DFT results

(11-20)-oriented SrIn2P2 surface in P6_3/mmc, no. 194, 4.1 Å film by DFT (PBEsol) => valence band maximum below the vacuum level 3.68 eV
WMo3 in R-3m, (0001) surface, 3.6 Å film by DFT (PBE) => work function Φ 4.14 eV
TiAu2 in I4/mmm, (001) surface, 8.5 Å film by r2SCAN meta-GGA (remark: doubtful: it includes the strain energy of another functional's geometry) => surface energy γ 1.75 J/m²
alpha-trigermanium tetranitride, O_N center (site 4 of 4), 1 in 16 by DFT (PBEsol) (remark: doubtful) => substitution energy E_sub -0.67 eV